Simulation summary

[DFT-HSE06] Co₂IrSi₃ (P4/mmm): frequency of the lowest Γ-point optical mode (negative values denote imaginary frequencies) = 84.78 1/cm